First-principles data

gold(I) chloride in I41/amd, tetragonal (+3% biaxial (001) strain at constant perpendicular cell length) was studied in MACE-MPA-0 (machine-learned potential), where its E_strain equals 3.450 meV per atom and its mean in-plane stress (negative in compression) equals 0.620 GPa.
Within r2SCAN+SOC, Ba4SSe3 in Cmmm, orthorhombic (biaxially strained by -1.2% in the (100) plane) is found to have an E_strain of 2.530 meV per atom and a mean in-plane stress (negative in compression) of -0.958 GPa.
Within r²SCAN, Mg4SnSe2Te3 in R3m, rhombohedral (biaxially strained by -2% in the (0001) plane) is found to have an E_strain of 6.692 meV per atom and a mean in-plane stress (negative in compression) of -2.182 GPa.
Within LDA, BAl4As4Sb in I-4m2 (+4.5% shear strain between [100] and [001]) is found to have an E_strain of 7.188 meV per atom and a τ of 2.379 GPa.
AlBNP in Pmc21 (+1% biaxial strain in the (001) plane) was studied in PET-OMat-S (machine-learned potential), where its E_strain equals 2.350 meV per atom and its mean in-plane stress (negative in compression) equals 3.144 GPa.
In6As5N in P31m, trigonal (+1% biaxial (10-10) strain at constant perpendicular cell length) was studied in r²SCAN, where its E_strain equals 2.398 meV per atom and its mean in-plane stress (negative in compression) equals 1.470 GPa.
Sr4ZnIn in P4/mmm, tetragonal (+1.2% axial strain in the [001] direction) was studied in SevenNet-0 (machine-learned potential), where its E_strain equals 0.367 meV per atom and its longitudinal stress in uniaxial tension (+) or compression (−) equals 0.238 GPa.
Hf2TiS6 in P-3m1, trigonal (biaxially strained by +1% in the (0001) plane) was studied in r2SCAN+D3(BJ), where its E_strain equals 2.313 meV per atom and its mean in-plane stress (negative in compression) equals 1.710 GPa.
Within mBEEF, Cs2RbAsF6 in Fm-3m (+1.6% uniaxial strain along [110], other dimensions held) is found to have an E_strain of 0.663 meV per atom and a longitudinal stress in uniaxial tension (+) or compression (−) of 0.778 GPa.
SnGeO4 in I-4m2 (-2.4% biaxial strain in the (001) plane, other dimensions held) was studied in PBEsol, where its E_strain equals 18.48 meV per atom and its mean in-plane stress (negative in compression) equals -10.55 GPa.
TaNbAsP in Pc, monoclinic (biaxially strained by +1% in the (010) plane) was studied in PBEsol, where its E_strain equals 4.473 meV per atom and its mean in-plane stress (negative in compression) equals 4.298 GPa.
Sc2InN3 in I4/mmm (+2.25% biaxial strain in the (001) plane) was studied in PET-MAD-S 1.6 (machine-learned potential), where its E_strain equals 12.24 meV per atom and its mean in-plane stress (negative in compression) equals 6.998 GPa.
Within SevenNet-l3i5 (machine-learned potential), CoBiS in Pmn21, orthorhombic (biaxially strained by +2.25% in the (010) plane) is found to have an E_strain of 6.748 meV per atom and a mean in-plane stress (negative in compression) of 2.606 GPa.
Pb4SnSTe4 in R-3m, rhombohedral (biaxially strained by +2% in the (10-10) plane) was studied in PBEsol, where its E_strain equals 5.694 meV per atom and its mean in-plane stress (negative in compression) equals 1.430 GPa.
Within LDA, aluminum tetraoxycarbide in Cmc21, orthorhombic (biaxially strained by +0.5% in the (001) plane) is found to have an E_strain of 0.469 meV per atom and a mean in-plane stress (negative in compression) of 1.226 GPa.
1T-PdSe2 in P-3m1 (+2% uniaxial strain along [0001], other dimensions held) was studied in MACE-MPA-0 (machine-learned potential), where its E_strain equals 1.052 meV per atom and its longitudinal stress in uniaxial tension (+) or compression (−) equals 0.728 GPa.